First-principles data

## silanol-terminated SiO2 (α-cristobalite, (101) face) with 4.9 single ≡Si–OH sites per nm², N atom (in C7H14HfN3; bonded to 2 H, N and Hf) of the adsorbed product of the step O-Hf(C5H5)(NMe2)2* + N2H4 → O-Hf(C5H5)(NMe2)(NHNH2)* + HNMe2 (earlier: HfCp(NMe2)3 binds at O-H and loses NMe2 as HNMe2), areal coverage of 0.61 per square nanometer
HSE06 ΔSCF on r2SCAN+rVV10 geometries results
remark: not checked against measurements; the product may have lower forms
N 1s core-level shift with respect to N bound to 2 H and another N in gaseous N2H4: 0.80 eV

## hydroxylated monoclinic ZrO2(-111) surface (4.5 bridging OH/nm²), N atom (bonded to H, N and C; donating an H bond to O) of intact adsorbed benzotriazole, areal coverage of 0.75 per square nanometer
r2SCAN ΔSCF on r2SCAN+rVV10 geometries results
remark: not checked against measurements; at best metastable, as a reacted form is lower; a bond of the surface opens
core-level N 1s binding-energy shift (relative to N bonded to H, C and N in gaseous benzotriazole): -1.52 eV
initial-state part of the N 1s shift (relative to N bonded to H, C and N in gaseous benzotriazole): -0.18 eV
final-state (screening) part of the N 1s shift (relative to N bonded to H, C and N in gaseous benzotriazole): -1.34 eV

## monoclinic HfO2 with a fluorinated (001) face carrying bridging fluorine at an areal density of 7.6 nm⁻², N atom (bonded to 2 C and Hf) of intact adsorbed HfCp(NMe2)3, areal coverage of 0.95 per square nanometer
r2SCAN ΔSCF on r2SCAN+rVV10 geometries results
remark: not checked against measurements; one of several forms of this termination; the surface is metastable, as it has a lower form
N 1s core-level shift (CLS) vs. N bonded to 2 C and Hf in gas-phase CpHf(NMe2)3, averaged over 3 such atoms: 0.50 eV
ΔBE_initial(N 1s) vs. N bonded to 2 C and Hf in gas-phase HfCp(NMe2)3, 3-atom mean: 1.55 eV
core-hole screening contribution to the nitrogen 1s shift relative to N bonded to 2 C and Hf in gaseous HfCp(NMe2)3, mean of 3 such atoms: -1.05 eV

## wurtzite AlN in P63mc, Zr on Al's site next to Zr on Al's site, charge -2, atom: N with 2 Al at 1.78 Å and 2 Zr at 2.10 to 2.26 Å, 2.1 Å from the defect
PBEsol ΔSCF on r2SCAN geometries results
remark: such values missed their lab check
N 1s core-level shift relative to the perfect crystal: -2.16 eV

## beta-silicon nitride, hafnium dopant on a silicon site next to a vacant nitrogen site, charge -3, on the N site with 3 Si at 1.73 to 1.74 Å, atom: N with 2 Si at 1.65 to 1.67 Å and 1 Hf at 2.05 Å, 2.1 Å from the defect
HSE06 ΔSCF on r2SCAN geometries results
remark: such values missed their lab check
ΔEB(N 1s) relative to the same site in the perfect lattice: -2.84 eV
N 1s core-level shift with respect to the site-averaged pristine bulk value: -3.14 eV